PbZn3O4 (space group P-4m2) | revTPSS | direction-averaged hole mass m_h (harmonic mean) 1.382 mₑ
BaSr5SO3Te2 (space group Cm) | DFT-r2SCAN | direction-averaged hole mass m_h (harmonic mean) 0.458 mₑ